- GaCd2AgS4 in Pmn21: DFT-r2SCAN electric field gradient (EFG) Vzz at silver nuclei 2.47 ×10²¹ V/m², Ag-site field-gradient asymmetry parameter 0.13, electric field gradient (EFG) Vzz at cadmium nuclei 1.67 ×10²¹ V/m², Cd-site field-gradient asymmetry parameter 0.56, electric field gradient (EFG) Vzz at gallium nuclei 0.26 ×10²¹ V/m², Ga-site field-gradient asymmetry parameter 0.95